First-principles data

GLLB-SC run on Sr2HfTiO6 (space group Amm2), +3% biaxial strain in the (001) plane finished: effective mass of electrons = 2.73 mₑ